SevenNet-l3i5+D3(BJ) (machine-learned potential) predicts that PtTiSr2O6 (I4/m) has a lowest optical phonon at the zone centre (negative if imaginary) of -52.20 cm⁻¹.
GGA-PBEsol predicts that Hg3Mg2Te5 (I-4m2) has a lowest optical phonon at the zone centre (negative if imaginary) of 20.23 cm⁻¹.
GGA-PBEsol gives Ni3Au2Ga2 (R-3m) a lowest optical phonon at the zone centre (negative if imaginary) of 78.05 cm⁻¹.
PET-OMat-S (machine-learned potential) gives Cr6CSe2 (C2/m) a lowest optical phonon at the zone centre (negative if imaginary) of 88.69 cm⁻¹.
GGA-PBEsol gives Co4WTi5 (P4/mmm) a lowest optical phonon at the zone centre (negative if imaginary) of 56.05 cm⁻¹.
rVV10 predicts that C28H12F4N4O2S2 (P-1) has a lowest optical phonon at the zone centre (negative if imaginary) of 51.46 cm⁻¹.
MACE-MPA-0 (machine-learned potential) predicts that TaZr2Ge6 (C222) has a lowest optical phonon at the zone centre (negative if imaginary) of 96.66 cm⁻¹.
r²SCAN predicts that Hg2Cd2SSe3 (P3m1) has a lowest optical phonon at the zone centre (negative if imaginary) of 19.99 cm⁻¹.
MACE-MPA-0 (machine-learned potential) gives PbGaPt2Ca (P4/nmm) a lowest optical phonon at the zone centre (negative if imaginary) of 22.45 cm⁻¹.
PET-OMat-S (machine-learned potential) predicts that Mo4NbTa3 (P4/mmm) has a lowest optical phonon at the zone centre (negative if imaginary) of 101.9 cm⁻¹.
PET-OMat-S (machine-learned potential) gives NbAg3Zn2 (P4/mmm) a lowest optical phonon at the zone centre (negative if imaginary) of 56.60 cm⁻¹.
MACE-MPA-0 (machine-learned potential) gives TiHfScKO6 (F-43m) a lowest optical phonon at the zone centre (negative if imaginary) of -329.3 cm⁻¹.
MACE-MPA-0 (machine-learned potential) gives Co2NiAgAl4 (Pmm2) a lowest optical phonon at the zone centre (negative if imaginary) of 51.38 cm⁻¹.
MACE-MPA-0 (machine-learned potential) gives Al5NiWTa (Pmm2) a lowest optical phonon at the zone centre (negative if imaginary) of 95.80 cm⁻¹.
PET-OMat-S (machine-learned potential) gives Ag3Ni (P4/nmm) a lowest optical phonon at the zone centre (negative if imaginary) of 43.51 cm⁻¹.
GGA-PBEsol gives ReRu2Sb (I4/mmm) a lowest optical phonon at the zone centre (negative if imaginary) of 54.15 cm⁻¹.